DFT results

With HSE06 ΔSCF, we obtain for an O atom (bonded to 1 S at 1.50 Å and 1 Zn at 2.04 Å with an angle of 128°; bonded to the added S; 1.5 Å into the amorphous InGa3Zn2O8 from the interface) at an O vacancy with added S (charge +6; 0.3 Å into the amorphous InGa3Zn2O8 from the interface) in a stack of a-Al2O3 on a-InGa3Zn2O8 (remark: atoms' shifts narrowly missed their lab check; one small model of the interface; includes a wider rearrangement of the stack; an unsure alignment; atoms move off their sites; the passivant doesn't stay bonded at the defect) a core-level O 1s binding-energy shift (relative to the mean line inside the amorphous InGa3Zn2O8 without the defect) of 2.04 eV. With HSE06 ΔSCF, we obtain for an O atom (bonded to 3 Hf at 2.13 to 2.23 Å; 2.4 Å from the defect's centre; 2.5 Å into the amorphous HfO2 from the interface) at an O vacancy (charge 0; 0.4 Å into the amorphous HfO2 from the interface) in a stack of a-HfO2 on a-In3GaZn2O8 (remark: atoms' shifts narrowly missed their lab check; one small model of the interface) a core-level O 1s binding-energy shift (relative to the same atom without the defect) of -0.05 eV. Calculations on an O atom (bonded to 1 Si at 1.64 Å and 1 Al at 1.91 Å with an angle of 123°; bonded to the added Si; 0.4 Å into the amorphous Al2O3 from the interface) at a Ga dangling bond (backed by two As and one O) with Si in place of the Ga (charge +1; spin moment 1 μB; 0.5 Å into the In0.5Ga0.5As from the interface) in a stack of cation-terminated In0.5Ga0.5As(001) capped with Al2O3 with HSE06 ΔSCF (remark: atoms' shifts narrowly missed their lab check; one small model of the interface; the alloy is an ordered stand-in; the mean of any spin-split line; the defect has rebonded away from its first site) yield a core-level O 1s binding-energy shift (relative to the mean line inside the amorphous Al2O3 without the defect) of 0.29 eV. Calculations on an O atom (bonded to C) of gaseous carbonyl fluoride (COF2) (isolated molecule) with all-electron r2SCAN ΔSCF on r2SCAN+rVV10 geometries yield a core-level O 1s binding-energy shift (relative to O bonded to 2 H in gaseous H2O) of 0.62 eV. Calculations on an O atom (neighbours Ga at 1.90 Å (which has 4 O), Ga at 1.92 Å (4 O), In at 2.08 Å (4 O); 2.44 Å from the defect) at an O vacancy (charge 0; the missing O was bonded to 3 Ga; nearest metals Ga at 1.4 Å, Ga at 1.7 Å, Ga at 2.0 Å, Ga at 3.3 Å and Ga at 3.7 Å) in amorphous In-Ga-Zn oxide (In:Ga:Zn = 1:4:1) with LAK ΔSCF on r2SCAN geometries (remark: not checked against measurements; a learned potential made the glass; includes a lasting rearrangement of the glass) yield a core-level O 1s binding-energy shift (relative to its element's mean in the defect-free film) of 0.58 eV. With PBEsol ΔSCF on r2SCAN geometries, we obtain for the H–Y complex (H(i)–Y(Zr)) in monoclinic ZrO2 (charge 0, atom: O with 1 H at 0.98 Å, 2 Zr at 2.17 to 2.27 Å, 1 Y at 2.27 Å and 1 O at 2.58 Å, 1.0 Å from the defect) (remark: such values missed their lab check) a core-level O 1s binding-energy shift (relative to the same site in the perfect crystal) of 1.91 eV and a core-level O 1s binding-energy shift (relative to the mean over O's sites in the perfect crystal) of 1.69 eV. Calculations on a hydroxyl's O at an O vacancy holding two H (charge +2) in amorphous ternary oxide containing indium and zinc in a mole ratio of 1 to 2 with HSE06 ΔSCF on r2SCAN geometries (remark: a learned potential made the glass; without the cell's charged background, about 0.2 eV higher per unit of positive charge) yield a core-level O 1s binding-energy shift (relative to its element's mean in the defect-free film, mean over 7 sites) of 1.49 eV, a core-level O 1s binding-energy shift (relative to its element's mean in the defect-free film, lowest of 7 sites) of 0.87 eV and a core-level O 1s binding-energy shift (relative to its element's mean in the defect-free film, highest of 7 sites) of 1.99 eV. With PBEsol ΔSCF on HSE06 geometries, we obtain for an O atom (bonded to 2 Si at 1.62 Å with an angle of 132°; 3.2 Å from the defect's centre; 3.0 Å into the amorphous SiO2 from the interface) at a Si dangling bond (backed by three Si, a model of the Pb1 centre) with added CH3 (charge 0; 0.5 Å into the amorphous SiO2 from the interface) in a stack of SiO2 layer on the (001) surface of silicon (remark: atoms' shifts narrowly missed their lab check; one small model of the interface) a core-level O 1s binding-energy shift (relative to the mean line inside the amorphous SiO2 without the defect) of -0.21 eV, an initial-state part of the O 1s shift (relative to the mean line inside the amorphous SiO2 without the defect) of 0.04 eV and a final-state (screening) part of the O 1s shift (relative to the mean line inside the amorphous SiO2 without the defect) of -0.25 eV. Calculations on the Zr–Ti complex (Zr(Hf)–Ti(Hf)) in monoclinic HfO2 in P21/c, no. 14 (charge 0, atom: O with 1 Ti at 1.92 Å, 1 Zr at 2.09 Å and 1 Hf at 2.16 Å, 1.9 Å from the defect) with PBEsol ΔSCF on r2SCAN geometries (remark: such values missed their lab check) yield a core-level O 1s binding-energy shift (relative to the same site in the perfect crystal) of -0.05 eV and a core-level O 1s binding-energy shift (relative to the mean over O's sites in the perfect crystal) of -0.28 eV. Calculations on an O atom (bonded to H and Si, and to Cu of the surface) of intact adsorbed SiMe3(OH) on clean (111) surface of copper (coverage = 1.14/nm2) with PBEsol ΔSCF on r2SCAN+rVV10 geometries (remark: not checked against measurements) yield a core-level O 1s binding-energy shift (relative to O bonded to H and Si in gaseous SiMe3(OH), after adding the adsorbate-free surface's work function) of -0.90 eV. Calculations on an O atom (bonded to 1 Si at 1.69 Å, 1 Ga at 1.87 Å and 1 In at 2.33 Å; 3.0 Å from the defect's centre; 0.1 Å into the amorphous InGaZnO4 from the interface) at an O vacancy with added S (charge 0; 1.5 Å into the amorphous InGaZnO4 from the interface) in a stack of amorphous SiO2 on amorphous InGaZnO4 with r2SCAN ΔSCF on HSE06 geometries (remark: atoms' shifts narrowly missed their lab check; one small model of the interface) yield a core-level O 1s binding-energy shift (relative to the mean line inside the amorphous InGaZnO4 without the defect) of 1.17 eV. Calculations on an O atom (bonded to 3 Al at 1.74 to 1.88 Å; 2.5 Å from the defect's centre; 2.0 Å into the amorphous Al2O3 from the interface) at an O vacancy (charge +2; 0.1 Å into the amorphous Al2O3 from the interface) in a stack of a-HfO2 on a-Al2O3 with r2SCAN ΔSCF on HSE06 geometries (remark: atoms' shifts narrowly missed their lab check; one small model of the interface; includes a wider rearrangement of the stack; atoms move off their sites; a lower structure may be missing) yield a core-level O 1s binding-energy shift (relative to the mean line inside the amorphous Al2O3 without the defect) of 0.60 eV. Calculations on an O atom (in C11H10Co2O5; bonded to C; one of 5 alike) of the adsorbed product of the step CCTBA → CO* + C11H10Co2O5* (CCTBA dissociates at its Co-C bond) on clean (111) surface of aluminum (coverage = 0.91/nm2) with r2SCAN ΔSCF on r2SCAN+rVV10 geometries (remark: not checked against measurements; the product may have lower forms) yield a core-level O 1s binding-energy shift (relative to O bonded to C in gaseous CCTBA, after adding the adsorbate-free surface's work function) of -2.51 eV, an initial-state part of the O 1s shift (relative to O bonded to C in gaseous CCTBA, after adding the adsorbate-free surface's work function) of -0.18 eV and a final-state (screening) part of the O 1s shift (relative to O bonded to C in gaseous CCTBA, after adding the adsorbate-free surface's work function) of -2.33 eV. Calculations on an O atom (bonded to 1 Si at 1.63 Å, 1 Hf at 2.07 Å and 1 Zr at 2.29 Å; 2.3 Å from the defect's centre; 0.3 Å into the amorphous SiO2 from the SiO2/Hf0.5Zr0.5O2 interface nearest the channel's lower face) at an O vacancy (charge 0; 0.1 Å into the amorphous SiO2 from the SiO2/Hf0.5Zr0.5O2 interface nearest the channel's lower face) in a stack of Hf0.5Zr0.5O2 on Si(001) with an interfacial SiO2 layer with HSE06 ΔSCF (remark: atoms' shifts narrowly missed their lab check; one small model of the interface) yield a core-level O 1s binding-energy shift (relative to the mean line inside the amorphous SiO2 on the channel's upper face without the defect) of -0.31 eV. With HSE06 ΔSCF, we obtain for an O atom (bonded to 2 Si at 1.60 to 1.62 Å with an angle of 116°; 2.6 Å from the defect's centre; 4.1 Å into the amorphous Si2N2O from the other interface) at a Si dangling bond (backed by two N and one O) with added OH (charge 0; 3.9 Å into the amorphous Si2N2O from the interface) in a stack of Si2N2O layer on the (001) surface of silicon (remark: atoms' shifts narrowly missed their lab check; one small model of the interface) a core-level O 1s binding-energy shift (relative to the same atom without the defect) of 0.39 eV. Calculations on an O atom (neighbours Zn at 1.91 Å (which has 4 O), Zn at 1.93 Å (4 O), Zn at 1.96 Å (4 O); 3.11 Å from the defect) at an O vacancy (charge +2; the missing O was bonded to 2 In and 2 Zn; nearest metals Zn at 1.8 Å, In at 2.6 Å, Zn at 2.6 Å, In at 2.7 Å and In at 3.4 Å) in amorphous multicomponent oxide with In, Ga and Zn cations in a mole ratio of 2:1:3 with r2SCAN ΔSCF (remark: not checked against measurements; a learned potential made the glass; includes a lasting rearrangement of the glass; without the cell's charged background, about 0.2 eV higher per unit of positive charge) yield a core-level O 1s binding-energy shift (relative to its element's mean in the defect-free film) of -0.57 eV. Calculations on an O atom (bonded to 1 Zn at 2.02 Å, 1 Ga at 2.13 Å and 2 In at 2.14 to 2.25 Å; 5.0 Å from the defect's centre; 2.4 Å into the amorphous InGa3Zn2O8 from the interface) at an O vacancy (charge 0; 2.0 Å into the amorphous HfO2 from the interface) in a stack of a-HfO2 on a-InGa3Zn2O8 with HSE06 ΔSCF (remark: atoms' shifts narrowly missed their lab check; one small model of the interface; this charge may be bound only by the small cell) yield a core-level O 1s binding-energy shift (relative to the mean line inside the amorphous InGa3Zn2O8 without the defect) of -0.88 eV. With r2SCAN ΔSCF, we obtain for an O atom (of a hydroxyl; neighbours In at 2.13 Å (which has 6 O), In at 2.16 Å (6 O); H at 0.992 Å; 0.99 Å from the defect) at interstitial H (charge +1; as a hydroxyl; nearest metals In at 2.6 Å, In at 2.7 Å, In at 3.0 Å, In at 3.1 Å and In at 3.1 Å) in amorphous ternary oxide containing indium and zinc in a mole ratio of 2 to 1 (remark: a learned potential made the glass; includes a lasting rearrangement of the glass; without the cell's charged background, about 0.2 eV higher per unit of positive charge) a core-level O 1s binding-energy shift (relative to its element's mean in the defect-free film) of 0.88 eV. With HSE06 ΔSCF on r2SCAN geometries, we obtain for an O atom (neighbours In at 2.06 Å (which has 6 O), In at 2.07 Å (6 O), In at 2.08 Å (6 O); 3.86 Å from the defect) at an O vacancy holding one H (charge -1; as H on metal; the missing O was bonded to 1 In and 3 Zn; nearest metals Zn at 1.9 Å, Zn at 2.1 Å, Zn at 2.1 Å, In at 2.2 Å and Zn at 3.1 Å) in amorphous ternary oxide containing indium and zinc in a mole ratio of 1 to 3 (remark: not checked against measurements; a learned potential made the glass; it may ionize in a larger cell; metals trap two of the electrons, and in HSE06 such forms are almost never as stable as charge +1; without the cell's charged background, about 0.2 eV higher per unit of positive charge) a core-level O 1s binding-energy shift (relative to its element's mean in the defect-free film) of -0.51 eV. With LAK ΔSCF on r2SCAN geometries, we obtain for an O atom (neighbours Ga at 1.86 Å (which has 4 O), Zn at 1.92 Å (4 O), In at 2.09 Å (6 O); 2.47 Å from the defect) at an O vacancy holding two H (charge 0; as two H on metals; the missing O was bonded to 1 In and 2 Ga; nearest metals Ga at 2.0 Å, Ga at 2.2 Å, In at 2.7 Å, In at 3.4 Å and In at 3.6 Å) in amorphous multicomponent oxide with In, Ga and Zn cations in a mole ratio of 3:1:1 (remark: not checked against measurements; a learned potential made the glass) a core-level O 1s binding-energy shift (relative to its element's mean in the defect-free film) of -0.24 eV. Calculations on an O atom (neighbours Zn at 1.89 Å (which has 4 O), Zn at 1.97 Å (4 O), Zn at 1.98 Å (4 O), Zn at 2.05 Å (4 O)) in amorphous ternary oxide containing indium and zinc in a mole ratio of 1 to 5 (non-defective cell, melt-quench realization 5) with LAK ΔSCF on r2SCAN geometries (remark: not checked against measurements; a learned potential made the glass) yield a core-level O 1s binding-energy shift (relative to its element's mean in the defect-free film) of 0.13 eV. With HSE06 ΔSCF on r2SCAN geometries, we obtain for a hydroxyl's O at interstitial H (charge +1) in amorphous InGaZnO4 (remark: a learned potential made the glass; without the cell's charged background, about 0.2 eV higher per unit of positive charge; some sites aren't minima in HSE06; some sites include a lasting rearrangement of the glass) a core-level O 1s binding-energy shift (relative to its element's mean in the defect-free film, mean over 66 sites) of 1.41 eV, a core-level O 1s binding-energy shift (relative to its element's mean in the defect-free film, lowest of 66 sites) of 0.42 eV, a core-level O 1s binding-energy shift (relative to its element's mean in the defect-free film, highest of 66 sites) of 2.41 eV and a core-level O 1s binding-energy shift (relative to its element's mean in the defect-free film, mean over the 4 sites where it's bonded to 2 In) of 0.67 eV. Calculations on an O atom (neighbours Ga at 1.89 Å (which has 4 O), Ga at 1.93 Å (4 O), Ga at 1.94 Å (4 O); 2.34 Å from the defect) at an O vacancy (charge 0; the missing O was bonded to 2 In and 2 Ga; nearest metals In at 2.0 Å, Ga at 2.0 Å, Ga at 2.4 Å, In at 2.9 Å and In at 3.4 Å) in amorphous ternary oxide containing indium and gallium in a mole ratio of 1 to 1 with HSE06 ΔSCF on r2SCAN geometries (remark: not checked against measurements; a learned potential made the glass) yield a core-level O 1s binding-energy shift (relative to its element's mean in the defect-free film) of 0.99 eV. With PBEsol ΔSCF on HSE06 geometries, we obtain for an O atom (bonded to 3 In at 2.06 to 2.33 Å; 2.1 Å from the defect's centre; 2.5 Å into the amorphous InGaZn4O7 from the interface) at an O vacancy (charge +2; 1.4 Å into the amorphous InGaZn4O7 from the interface) in a stack of a-Al2O3 on a-InGaZn4O7 (remark: atoms' shifts narrowly missed their lab check; one small model of the interface) a core-level O 1s binding-energy shift (relative to the same atom without the defect) of 0.71 eV, an initial-state part of the O 1s shift (relative to the same atom without the defect) of 0.78 eV and a final-state (screening) part of the O 1s shift (relative to the same atom without the defect) of -0.07 eV.